DFT results

Calculations on Sc2Co3Pt (P63/mmc) with DFT (r2SCAN) yield an energy of formation of -0.56 eV per atom.